{"formula": "Ni(O2)2F2", "sg": "Pca21", "xc": "r2SCAN+rVV10 shifted to the HSE06 gap", "direct optical absorption onset E_onset at 1 μm⁻¹ [eV]": 3.17, "computed excess of the optical onset over the energy gap [eV]": 0.05, "direct optical absorption onset E_onset at 10 μm⁻¹ [eV]": 3.20, "direct-transition absorption coefficient α(589 nm) [per μm]": 0.00, "ideal solar conversion efficiency of a 0.5 micron thick PV cell without phonon-assisted absorption [%]": 2.9}
{"formula": "C10H12N2O8S2", "sg": "P-1", "xc": "r2SCAN+rVV10 shifted to the HSE06 gap", "direct optical absorption onset E_onset at 1 μm⁻¹ [eV]": 5.26, "computed excess of the optical onset over the energy gap [eV]": 0.20, "direct optical absorption onset E_onset at 10 μm⁻¹ [eV]": 5.60, "direct-transition absorption coefficient α(589 nm) [per μm]": 0.00, "ideal solar conversion efficiency of a 0.5 micron thick PV cell without phonon-assisted absorption [%]": 0.0}
{"formula": "RbYMnSe3", "sg": "Cmcm", "xc": "r2SCAN+rVV10 shifted to the HSE06 gap", "direct optical absorption onset E_onset at 1 μm⁻¹ [eV]": 3.18, "computed excess of the optical onset over the energy gap [eV]": 0.23, "direct optical absorption onset E_onset at 10 μm⁻¹ [eV]": 3.33, "direct-transition absorption coefficient α(589 nm) [per μm]": 0.00, "ideal solar conversion efficiency of a 0.5 micron thick PV cell without phonon-assisted absorption [%]": 3.0}
{"formula": "Li2BeBr4", "sg": "I-42m", "xc": "r2SCAN+rVV10 shifted to the HSE06 gap", "direct optical absorption onset E_onset at 1 μm⁻¹ [eV]": 6.32, "computed excess of the optical onset over the energy gap [eV]": 0.07, "direct optical absorption onset E_onset at 10 μm⁻¹ [eV]": 7.07, "direct-transition absorption coefficient α(589 nm) [per μm]": 0.00, "ideal solar conversion efficiency of a 0.5 micron thick PV cell without phonon-assisted absorption [%]": 0.0}
{"formula": "zinc metagermanate ilmenite", "xc": "r2SCAN shifted to the HSE06 gap", "direct optical absorption onset E_onset at 1 μm⁻¹ [eV]": 4.79, "computed excess of the optical onset over the energy gap [eV]": 0.36, "direct optical absorption onset E_onset at 10 μm⁻¹ [eV]": 5.61, "direct-transition absorption coefficient α(589 nm) [per μm]": 0.00, "ideal solar conversion efficiency of a 0.5 micron thick PV cell without phonon-assisted absorption [%]": 0.0}
{"formula": "Li4TiTe3O12", "sg": "P2", "xc": "r2SCAN shifted to the HSE06 gap", "direct optical absorption onset E_onset at 1 μm⁻¹ [eV]": 3.40, "computed excess of the optical onset over the energy gap [eV]": 0.20, "direct optical absorption onset E_onset at 10 μm⁻¹ [eV]": 3.79, "direct-transition absorption coefficient α(589 nm) [per μm]": 0.00, "ideal solar conversion efficiency of a 0.5 micron thick PV cell without phonon-assisted absorption [%]": 1.6}
{"formula": "BaLaAlS4", "sg": "P21/m", "xc": "r2SCAN+rVV10 shifted to the HSE06 gap", "direct optical absorption onset E_onset at 1 μm⁻¹ [eV]": 3.51, "computed excess of the optical onset over the energy gap [eV]": 0.90, "direct optical absorption onset E_onset at 10 μm⁻¹ [eV]": 4.08, "direct-transition absorption coefficient α(589 nm) [per μm]": 0.00, "ideal solar conversion efficiency of a 0.5 micron thick PV cell without phonon-assisted absorption [%]": 1.9}
{"formula": "BiGaO3", "sg": "R-3", "xc": "r2SCAN+rVV10 shifted to the HSE06 gap", "direct optical absorption onset E_onset at 1 μm⁻¹ [eV]": 4.23, "computed excess of the optical onset over the energy gap [eV]": 0.07, "direct optical absorption onset E_onset at 10 μm⁻¹ [eV]": 4.73, "direct-transition absorption coefficient α(589 nm) [per μm]": 0.00, "ideal solar conversion efficiency of a 0.5 micron thick PV cell without phonon-assisted absorption [%]": 0.0}
{"formula": "CsInAl2Br8", "sg": "R-3", "xc": "r2SCAN+rVV10 shifted to the HSE06 gap", "direct optical absorption onset E_onset at 1 μm⁻¹ [eV]": 4.48, "computed excess of the optical onset over the energy gap [eV]": 0.09, "direct optical absorption onset E_onset at 10 μm⁻¹ [eV]": 4.82, "direct-transition absorption coefficient α(589 nm) [per μm]": 0.00, "ideal solar conversion efficiency of a 0.5 micron thick PV cell without phonon-assisted absorption [%]": 0.0}
{"formula": "Ba3Ga2TiO8", "sg": "P-3m1", "xc": "r2SCAN shifted to the HSE06 gap", "direct optical absorption onset E_onset at 1 μm⁻¹ [eV]": 4.50, "computed excess of the optical onset over the energy gap [eV]": 0.22, "direct optical absorption onset E_onset at 10 μm⁻¹ [eV]": 5.01, "direct-transition absorption coefficient α(589 nm) [per μm]": 0.00, "ideal solar conversion efficiency of a 0.5 micron thick PV cell without phonon-assisted absorption [%]": 0.0}
{"formula": "BaTi2F11", "sg": "Ima2", "xc": "r2SCAN shifted to the HSE06 gap", "direct optical absorption onset E_onset at 1 μm⁻¹ [eV]": 3.63, "computed excess of the optical onset over the energy gap [eV]": 0.51, "direct optical absorption onset E_onset at 10 μm⁻¹ [eV]": 3.97, "direct-transition absorption coefficient α(589 nm) [per μm]": 0.00, "ideal solar conversion efficiency of a 0.5 micron thick PV cell without phonon-assisted absorption [%]": 1.3}
{"formula": "CoIn2IO8", "sg": "Cmmm", "xc": "r2SCAN shifted to the HSE06 gap", "direct optical absorption onset E_onset at 1 μm⁻¹ [eV]": 3.44, "computed excess of the optical onset over the energy gap [eV]": 0.69, "direct optical absorption onset E_onset at 10 μm⁻¹ [eV]": 3.72, "direct-transition absorption coefficient α(589 nm) [per μm]": 0.00, "ideal solar conversion efficiency of a 0.5 micron thick PV cell without phonon-assisted absorption [%]": 2.5}